ωB97M(2)//PBE0-D3(BJ) gives the gas-phase reaction CrO2Cl2 + H2O → CrO2Cl(OH) + HCl (remark: not checked against measurements) a reaction enthalpy at 298 K of 28.8 kJ/mol. ωB97M-V//PBE0-D3(BJ) gives the gas-phase reaction Si(OH)(OtBu)3 → Si(OH)2(OtBu)2 + Me2C=CH2 (remark: not checked against measurements) a reaction enthalpy at 298 K of 66.9 kJ/mol, a Gibbs energy of reaction at 298 K and 1 bar of 10 kJ/mol, a Gibbs energy of reaction at 500 K and 1 bar of -30 kJ/mol and a Gibbs energy of reaction at 700 K and 1 bar of -71 kJ/mol. PBE0-D3(BJ) gives the gas-phase reaction Si(CH3)3(OC(CH3)(CHC(CH3)(O))) → Si(CH3)3(OC(CH3)(CHCO)) + CH3 a reaction enthalpy at 298 K of 345.3 kJ/mol and a reaction entropy at 298 K and 1 bar of 170 J/(mol K). ωB97M(2)//PBE0-D3(BJ) gives the gas-phase reaction RhCl(cod) + NH3 → Rh(NH2)(cod) + HCl (cod: 1,5-cyclooctadiene) (remark: not checked against measurements) a reaction enthalpy at 298 K of 127.9 kJ/mol. r2SCAN+rVV10//PBE0-D3(BJ) predicts that the gas-phase reaction CH3CH(CH3)CH(CH3)CH3 → 2 CH3CHCH3 (remark: not checked against measurements) has a reaction enthalpy at 298 K of 303.7 kJ/mol. ωB97M-V//PBE0-D3(BJ) gives the gas-phase reaction CH3NCO → CH3N + CO (remark: not checked against measurements) a reaction enthalpy at 298 K of 307.5 kJ/mol. PBE0-D3(BJ) gives the gas-phase reaction Zr(nBu)(NMe2)3 → ZrH(NMe2)3 + C4H8 (C4H8: 1-butene) (remark: not checked against measurements) a reaction enthalpy at 298 K of 120.6 kJ/mol and a reaction entropy at 298 K and 1 bar of 170 J/(mol K). CCSD(T)//ωB97X-D3(BJ) gives the vapor-phase ligand metathesis of WOCl4 with Si2H6 giving WH(O)Cl3 and SiH3SiH2Cl (remark: not checked against measurements) a reaction enthalpy at 298 K of -8.0 kJ/mol. PBE0-D3(BJ) predicts that the gas-phase reaction MoOBr4 + SiH4 → Mo(O)HBr3 + SiH3Br (remark: not checked against measurements) has a reaction enthalpy at 298 K of -31.4 kJ/mol and a reaction entropy at 298 K and 1 bar of 31 J/(mol K). r2SCAN-D4//ωB97X-D3(BJ) predicts that the reaction of Rh(CH2CHCH2)3 with SiH4 to form Rh(CH2CHCH2)2(SiH3) and CH3CHCH2 in the gas phase (remark: not checked against measurements) has a reaction enthalpy at 298 K of -41.7 kJ/mol. r2SCAN-D4//PBE0-D3(BJ) predicts that the gas-phase reaction Al(CH3CH(CH2)CH3)F2 → Al(CH3)F2 + CH3CHCH2 (remark: the same calculation in ωB97M-V missed its lab check) has a reaction enthalpy at 298 K of 79.7 kJ/mol. optB88-vdW//PBE0-D3(BJ) gives the gas-phase reaction Al(CH3CH(CH2)CH3)2(EtCp) → Al(CH3CH(CH2)CH3)(EtCp)(CH3) + CH3CHCH2 (remark: not checked against measurements) a reaction enthalpy at 298 K of 75.4 kJ/mol.